Computed values

Task: estimate the r²SCAN result for the (100) surface of Zr2TiSi in P42/n.
Answer: vacuum work function 3.58 eV

Q: What does r²SCAN give for NiCo₂Ti(212) in P4/mmm?
A: The surface energy σ is 2.72 J m⁻².

Task: estimate the r²SCAN+rVV10 result for In₂AuPdRh(100) in P2/m.
Answer: surface energy σ 1.41 J m⁻²

Q: What does r²SCAN give for La₃P₂N(001) in Pnma?
A: The surface energy σ is 0.88 J m⁻².

Task: estimate the r²SCAN result for RhNb in P4/mmm.
Answer: ΔE for the lowest-energy site swap of two unlike atoms 1.27 eV

Task: estimate the r²SCAN+D4 result for LuTe3 in P21/m.
Answer: mean atomic volume 33.5 Å3/atom

Q: What does r²SCAN give for CuNbO3 in R3c (remark: no self-trapped carrier was found)?
A: The stabilization energy due to electron self-trapping is 0.00 eV.

Q: What does r²SCAN give for AlInO₃ in R3̄?
A: The ΔEf is -2.53 eV atom⁻¹.

In experiments on Zn2TiO4 (P4122), the formation enthalpy is -1649.8 kJ/mol (tetragonal, 298 K).
Q: What does HSE06 give for ordered inverse spinel zinc orthotitanate?
A: The ΔEf is -2.25 eV atom⁻¹.

Task: estimate the r²SCAN result for delta-Al₃Pd₂(0001).
Answer: vacuum work function 4.38 eV

Q: What does r²SCAN+rVV10 give for AlSr₃N₃(0001) in P6₃/m?
A: The valence band maximum below the vacuum level is 3.47 eV.

Task: estimate the r²SCAN result for lanthanum monosilicide in Cmcm.
Answer: bulk modulus K 66 GPa